Formula, Case, Theory, Remark, Formation energy at the electrode's Fermi level (against graphite) [eV]
interstitial C in a TiN(001)/m-HfO2(010)/TiN(001) stack with an excess of 3.7 O per nm², "in the outermost electrode plane at interface 1, 9.4×10¹³ cm⁻²", HSE06, one site in one model; not checked against measurements, 1.80